NaLaTi2O6 (Fm-3m)
functional: LDA
remark: doubtful: it includes the strain energy of another functional's geometry
ΔH_f: -3.34 eV/atom

rock-salt AgBr (Fm-3m, cubic)
functional: PBE
ΔH_f: -0.44 eV/atom
experiment: formation enthalpy -100 kJ/mol, or -0.518 eV/atom (298 K)

NaIn (Pm-3m)
functional: MACE-MPA-0 (machine-learned potential)
ΔH_f: -0.08 eV/atom

tetragonal Tl2Cd2CuO6 (I4/mmm, tetragonal)
functional: SevenNet-l3i5 (machine-learned potential)
ΔH_f: -0.61 eV/atom